{"formula": "F8NiTi", "sg": "Pmmn", "xc": "r²SCAN+rVV10", "E_form [eV atom⁻¹]": -2.63}
{"formula": "Cd2ZnSe3", "sg": "Cmc21", "xc": "HSE06", "magnetization M [Bohr magnetons per atom]": 0.00}